| crystal | space group | theory | mean atomic volume [Å^3/atom] |
|---|---|---|---|
| SnCSi2O8 | No. 156 | SevenNet-l3i5 (machine-learned potential) | 17.8 |